{"formula": "orthorhombic Ca3Pt2Ag", "sg": "Cmmm, orthorhombic", "xc": "r²SCAN", "formation energy [eV/atom]": -0.74}